We ran WC on Ca2HfBiO6 (R3) (+3% uniaxial strain along [1-100]) and found that its electronic DOS in a window of about ±0.2 eV centered on the Fermi energy is 0.376 states/eV per atom.
We ran r2SCAN+D3(BJ)-ATM on Ag5Pd4 (Immm) (+3% biaxial strain in the (100) plane, other dimensions held) and found that its electronic DOS in a window of about ±0.2 eV centered on the Fermi energy is 0.411 states/eV per atom.
When Sn4HgSe5 (R-3m) is calculated with vdW-DF-C09, the electronic DOS in a window of about ±0.2 eV centered on the Fermi energy is 0.060 states/eV per atom.
We ran DFT (LDA) on WTaS2Se2 (R3m) and found that its electronic DOS in a window of about ±0.2 eV centered on the Fermi energy is 0.444 states/eV per atom.